First-principles data

SiSn (Fmmm), (001) surface, 5.5 Å film, hydrogen-capped by r2SCAN+SOC (remark: doubtful: it includes the strain energy of another functional's geometry) => surface energy relative to the bulk and H2 molecules 0.822 J/m²